| Formula | System | Functional | Remark | Electron affinity [eV] |
|---|---|---|---|---|
| Sn3SrO4 | freestanding sheet | PBE+D3 | doubtful | 2.67 |
| GaIn5Te6 | freestanding sheet | r²SCAN+rVV10 | - | 3.77 |
| TiSeTe | sheet | HSE06 | doubtful | 4.87 |
| ordered MoS1.5Se0.5 | freestanding sheet | PBEsol | doubtful | 3.84 |
| PbSeO3 | freestanding sheet | PBEsol | - | 2.25 |
| PtHfS2Se2 | freestanding sheet, biaxial in-plane strain ε = +3.2% | PBEsol | doubtful | 5.23 |
| CdPSe3 | freestanding sheet, biaxial in-plane strain ε = +1% | HSE06@PBE | - | 3.92 |
| ZrHf2S6 | freestanding sheet, biaxial in-plane strain ε = +0.75% | PBE | - | 5.14 |
| ordered In0.5Ga0.5Te | freestanding sheet | r2SCAN | doubtful | 3.96 |
| AgCl | freestanding sheet | HSE06 | - | 4.53 |
| SnS2 | freestanding sheet, εxx = +1.6%, other strain components zero, x ∥ shortest lattice vector | PBEsol | - | 5.33 |
| ordered InSe0.5S0.5 | freestanding sheet | PBEsol | doubtful | 4.36 |
| GeBiSbS4 | sheet, +2% biaxial strain in its plane | r²SCAN+rVV10 | doubtful | 5.24 |
| ZrNCl | freestanding sheet, biaxial in-plane strain ε = -1.2% | WC | - | 4.37 |
| HfSSe | freestanding sheet | PBEsol | - | 5.03 |
| ordered W0.5Mo0.5STe | freestanding sheet, biaxial in-plane strain ε = +4.8% | LDA | - | 4.76 |
| GeBiSbSe4 | freestanding sheet | MS2 | doubtful | 5.56 |
| ScSb3Se3Te3 | freestanding sheet | LDA | doubtful | 4.54 |
| Sc2SnTe4 | freestanding sheet | PBEsol | - | 4.59 |
| NbReS2Te2 | freestanding sheet, biaxial in-plane strain ε = +2.4% | HSE06 | doubtful | 3.67 |
| TiSSe | freestanding sheet, lattice fixed to that of SnSSe | PBE | doubtful | 5.40 |
| WSeTe | freestanding sheet, biaxial in-plane strain ε = +2.4% | LDA | doubtful | 4.37 |
| GeCrTe3 | freestanding sheet, biaxial in-plane strain ε = +3.6% | LDA | - | 4.93 |
| WSSe | freestanding sheet, biaxial in-plane strain ε = -1% | PBE+SOC | doubtful | 3.36 |